Computed values

ωB97M-V//ωB97X-D3(BJ) predicts that the gas-phase dissociative ionization e⁻ + Pt(MeCp)Me2 → PtMe2⁺ + MeCp + 2 e⁻ (remark: not checked against measurements) has a thermodynamic threshold energy at 0 K of 10.64 eV.
rev-vdW-DF2 gives the band of the O-H stretch of weakly hydrogen-bonded OH bonded to Si (one mode per cell) at the reacting site after the step O-HfCl3* + N2H4 → O-HfCl2(NHNH2)* + HCl (earlier: HfCl4 binds at O-H and loses Cl as HCl) on α-cristobalite SiO2(101) slab bearing 4.9 single silanols (≡Si-OH) per square nanometer of surface (A_cell = 1.6 nm²) (remark: not checked against measurements; the product may have lower forms) an IR band intensity per simulation cell (electric field along the surface normal) of 100 km/mol.
rev-vdW-DF2 predicts that the reaction Me-amd* + CH3OH* → HMe-amd* + CH3O* on Ru(10-15) (HMe-amd: N,N'-dimethylacetamidine, Me-amd: N,N'-dimethylacetamidinate) (remark: not checked against measurements) has a reaction energy for separately adsorbed reactants and products of -0.42 eV.
PBEsol ΔSCF on r²SCAN+rVV10 geometries gives a C atom (in C4H10AlO; bonded to H, O and 2 C) of reacted AlMe2(OiPr) (split into C4H10AlO (on Al and O) and CH3 (on Al)) on clean (0001) face of Al2O3 in the alpha phase (θ = 0.73 nm⁻²) (remark: not checked against measurements; other products may be lower) a chemical shift of the C 1s binding energy against C with H, O and 2 C neighbours in a free dimethylaluminium isopropoxide (DMAI) molecule of 0.16 eV.
r²SCAN+rVV10 predicts that the removal of one surface atom as GaCl3(g) on hydroxylated β-Ga2O3(010) (initially 5.8 terminal and 5.8 bridging OH/nm²) with 5.8 OH/nm² replaced by Cl (A = 1.37 nm² per surface cell) (remark: not checked against measurements; an upper bound) has a ΔE_removal at the most favorable site found, with any ligands drawn from the surface of 3.93 eV.
transition-state theory on optB88-vdW//r²SCAN+rVV10 (no better than guessing on published processes) gives the initial uptake of dicarbonyl(cyclopentadienyl)cobalt with no inhibitor on bare TiN(100) versus amorphous SiO2 with 4.1 OH per nm² (precursor at 10 Pa) (remark: r2SCAN+rVV10 missed its lab check on sticking probabilities; first steps on ideal surfaces, not a film's selectivity; one patch of a glass that a learned potential made; the slab has a lower form; this approach missed its lab check on selectivity; uptake on SiO2 may be too low; uptake on TiN(100) may be too high) a log10 of the uptake rate on TiN(100) over that on SiO2 at 150 °C of 14.1 and a log10 of the uptake rate on TiN(100) over that on SiO2 at 250 °C of 12.3.
HSE06 hybrid DFT predicts that C on N's site next to a vacancy of O in Si2N2O in Cmc21 (charge +2, spin 1/2, about C1 symmetry, nucleus: Si with 1 O at 1.62 Å, 2 N at 1.71 to 1.75 Å and 1 C at 1.80 Å, 1.8 Å from the atom with the most spin) has a Voronoi spin population of the atom of 0.016 electrons, a PAW-sphere s spin population of the atom of -0.004 electrons, an integrated p spin density inside the atomic PAW sphere of -0.006 electrons and a d contribution to the site's PAW-sphere spin magnetisation of 0.009 electrons.
HSE06 ΔSCF on r²SCAN+rVV10 geometries gives an N atom (in C6H17N2OZr; bonded to 2 C and Zr, and to Ga of the surface) of the adsorbed product of the step O-Zr(NEtMe)3* + H2O → O-Zr(NEtMe)2(OH)* + HNEtMe (earlier: Zr(NEtMe)4 binds at O-H and loses NEtMe as HNEtMe) on amorphous InGaZnO4 bearing 6.9 OH groups per square nanometer (θ = 0.86 nm⁻²) (remark: not checked against measurements; one small patch, and a learned potential made the glass; the surface is metastable, as it has a lower form; the product may have lower forms) a N 1s core-level shift with respect to N bound to 2 C and Zr in gaseous Zr(NEtMe)4 of 0.95 eV.